Simulation summary

Pd₄NiAgIn₆ (I4/mmm, tetragonal) was studied in HSE, where its enthalpy of formation equals -0.49 eV per atom.
Within PET-OMat-S (machine-learned potential), Cu₂SiSe₃ (Cc, monoclinic) ((010)-plane biaxial strain: -0.8%) is found to have a mean atomic volume of 21.1 Å3/atom.
ZnMg₃S₄ (P4̄3m, cubic) was studied in WC, where its computed smallest direct gap equals 3.261 eV.
Ru₂CuAl (P4/mmm, tetragonal) was studied in mBEEF, where its enthalpy of formation equals -0.20 eV per atom.
AgSn₂Se₃ (C2/c, monoclinic) was studied in GGA-PBEsol, where its mean atomic volume equals 23.6 Å3/atom.
HfTiRh6 (P4/mmm) was studied in HSE, where its computed Eg equals 0.00 eV.
Within PET-MAD-S 1.6 (machine-learned potential), Ti2NbB4 (Immm) (remark: without LO-TO splitting) is found to have a maximum zone-center phonon frequency (no LO-TO splitting) of 755 cm^-1.
Within MACE-MPA-0 (machine-learned potential), kravtsovite (PdAg₂S) is found to have a mean atomic volume of 17.8 Å3/atom.
LiAgScAlS₄ (I4̄, tetragonal) was studied in PET-OMat-S (machine-learned potential), where its enthalpy of formation equals -1.20 eV per atom.
Within WC, GaAl₂P₃ (P3m1, trigonal) is found to have a hole effective mass (harmonic mean over directions) of 0.285 m₀.
Within GGA-PBEsol, Ru₂NiAl (Fm3̄m, cubic) ((001)-plane biaxial strain: +0.5%) is found to have a density of states within about 0.2 eV of the Fermi energy of 1.138 states/eV per atom, a mean magnitude of the group velocity on the Fermi surface of 2.757 10⁵ m/s, an energy relative to the unstrained structure of 0.400 meV atom⁻¹ and a mean in-plane stress σ∥ (positive = tensile) of 1.110 GPa.
PbSi₄O₉ (P6̄c2, hexagonal) was studied in GGA-PBEsol, where its second-order elastic constant C13 equals 100.8 GPa, its second-order elastic constant C33 equals 308.1 GPa, its second-order elastic constant C44 equals 31.89 GPa, its isotropic Poisson ratio (VRH) equals 0.335, its longitudinal sound speed in the polycrystalline material equals 6.847 km s⁻¹ and its S-wave velocity of the polycrystalline material equals 3.414 km s⁻¹.